When the (111) surface of Ti3V3C (Fd-3m) is calculated with DFT (r2SCAN), the surface energy σ is 1.93 J m-2.
We ran DFT (r2SCAN) on a (30-31)-oriented surface of NdVGe3 (neodymium vanadium germanide) (P63/mmc) and found that its surface energy σ is 1.24 J m-2.
When a (221)-oriented surface of V2Mo13 intermetallic (P-1) is calculated with DFT (r2SCAN), the surface energy σ is 3.06 J m-2.
We ran r²SCAN+rVV10 on a (201)-oriented surface of Tl2Pb2Te3 (thallium lead telluride) (C2/c) and found that its surface energy σ is 0.32 J m-2.
We ran DFT (r2SCAN) on a (20-1)-oriented surface of Li3SrP2 (lithium strontium phosphide) (C2/m) and found that its surface energy σ is 0.49 J m-2.
When the (10-14) surface of YPd3Ga2 (P63/mmc) is calculated with DFT (r2SCAN), the surface energy σ is 1.30 J m-2.
We ran r²SCAN+rVV10 on a (11-20)-oriented surface of LuBiTe3 (lutetium bismuth telluride) (R3m) and found that its surface energy σ is 0.71 J m-2.
We ran DFT (r2SCAN) on a (111)-oriented surface of Y8NbPd7Bi8 intermetallic (F-43m) and found that its surface energy σ is 1.14 J m-2.